Hf3P2Se2S (Amm2) / PBE / electronic density of states near the Fermi level (within about 0.4 eV): 0.225 states/eV per atom
Sn3GeO8 (P2), In substituting for Sn (site 1 of 3), 1 in 6 / SevenNet-0 (machine-learned potential) / substitution energy E_sub: 1.36 eV
Ga3AlN2P2 (Cm), (010) surface, 5.3 Å film / r2SCAN / ionization potential (IP): 5.55 eV
NiSi2 (Fm-3m), (110) surface, 7.7 Å film / PBE / workfunction: 4.61 eV; vs observed: NiSi2 (Fm-3m): work function = 5.03 eV
monoclinic NiCo4Fe2 (C2/m) / PBEsol / magnetization M: 1.73 μB per atom
tetragonal Y2CsCAs (P4mm), P_{C} center, 1 in every 6 substituted / PBEsol (remark: doubtful) / cell spin magnetic moment: 0.248 μ_B / highest spin moment of any atom: 0.027 μ_B
trigonal Zn3HgS4 (P3m1), (11-20) surface plane, 5.8 Å slab / PBEsol / calculated band-gap energy: 2.14 eV
rhombohedral GaInSeTe (R3m), 2D form, 1-layer / PBE+D3(BJ) / energy of cleavage: 0.32 J m-2
PtPdSe2S2 (P21/c), (001) surface, 8.4 Å film / PBE (remark: doubtful: it includes the strain energy of another functional's geometry) / surface energy: 0.58 J m-2
Ta5MoC6 (C2/m), (100) surface, 14.1 Å film / PBEsol / mean nearest-neighbour (NN) spacing: 2.159 Å / film thickness (nucleus to nucleus): 12.71 Å / smallest interatomic separation: 2.080 Å
hexagonal GaInTe2 (P-6m2) / PET-OMat-S+D3(BJ) (machine-learned potential) / average volume per atom: 32.3 A^3/atom
tetragonal PbSn5La8 (I-4) / MACE-MPA-0 (machine-learned potential) / transverse acoustic velocity vT in polycrystalline form: 1.863 km s⁻¹ / θD from elastic constants: 190.3 K
cubic Zn3Na2Te4 (P-43m) / WC / ΔHf: -0.39 eV atom⁻¹
rhombohedral ZnHgCd3Te5 (R3m), (11-20) surface plane, 4.6 Å slab / PBE / EA: 3.55 eV
L10 FePt / PBEsol / a-axis length: 2.687 Å / c-axis lattice parameter: 3.712 Å / crystal density: 15.54 g/cm3 / mean nearest-neighbour (NN) spacing: 2.656 Å / smallest interatomic separation: 2.656 Å; vs observed: a = 2.719, c = 3.722 Å (ordered FePt, small tetragonal cell); FePt (tetraferroplatinum, tetragonal, P4/mmm): density = 15.16 g/cm³
HfZrN2 (P4/mmm) / PBEsol (remark: without LO-TO splitting) / ω_max(Γ): 526 cm⁻¹